formula & case & theory & remark & result \\
\hline
clean NiSi(010) surface (indexed in Pnma with b as the shortest axis) & Si atom (in Cl2HSi; bonded to H and 2 Cl, and to Si of the surface) of reacted SiHCl3 (split into Cl2HSi (on Ni and Si) and Cl (on Si)), areal coverage of 0.89 per square nanometer & RPBE ΔSCF on r²SCAN+rVV10 geometries & not checked against measurements; the thin slab distorts; the surface is metastable, as it has a lower form; other products may be lower & Si 2p3/2 core-level shift relative to Si bonded to H and 3 Cl in gas-phase SiHCl$_{3}$, with the work function of the adsorbate-free surface added -3.44 eV \\
amorphous InGaZnO4 with 6.9 OH per nm² & Si atom (bonded to 3 H and N; one of 2 alike) of intact adsorbed trisilylamine, coverage 0.86 per nm² & PBEsol ΔSCF on r²SCAN+rVV10 geometries & not checked against measurements; one small patch, and a learned potential made the glass; the surface is metastable, as it has a lower form; at best metastable, as a reacted form is lower & Si 2p3/2 photoelectron binding-energy shift ΔE$_{b}$, taking Si bonded to 3 H and N in gaseous SiH$_{3}$(NSi$_{2}$H$_{6}$) as zero -1.38 eV \\